DFT results

TaVS$_{5}$ [Pm], 10 GPa / PET-OMat-S (machine-learned potential) / volume: 17.2 Å³ per atom
Ti2PtNiSi4 [Pm] / PET-OMat-S (machine-learned potential) (remark: without LO-TO splitting) / top optical phonon: 384 cm⁻¹
WMoS$_{4}$, 2D sheet / GGA-PBEsol / ionization potential: 5.82 eV
K3NaCr2O8 [P-3m1] / GGA-PBEsol / energy of formation: -2.05 eV per atom
LaFe$_{2}$SbO$_{6}$ [R32], in the LaSc$_{2}$SbO$_{6}$ lattice / GGA-PBE / mean distance to the nearest neighbour: 2.140 Å / mean distance from the Fe site to its 6 nearest neighbours: 2.098 Å
Ba$_{2}$ZrSnO$_{6}$ [P4/mmm] / GGA-PBE / energy of formation: -2.74 eV per atom
SiGe$_{7}$ [Cm], biaxially strained by +2% in the (010) plane, cell otherwise fixed / PET-OMAD-S (machine-learned potential) / energy relative to the unstrained cell: 8.628 meV/atom / mean in-plane stress, positive in tension: 2.924 GPa
PtMoS$_{2}$Te$_{2}$ [P3m1] / PBE+D3(BJ) / volume: 20.4 Å³ per atom